Within ωB97M-V/C-PCM//B3LYP-D4, the aqueous oxidation of the Si-Sb bond of SiH2(OH)-SbH2 (a cluster model of antimony-doped silicon) by H2O2 with HF (concerted oxidation pathway, 3 extra explicit waters, 1 mol L⁻¹ pre-associated etchant) (remark: this method missed its lab check; the change with temperature is unreliable) is found to have a log₁₀(k_TST/s⁻¹) per bond (80 °C, [preassociated etchant] = 1 M) of -2.7.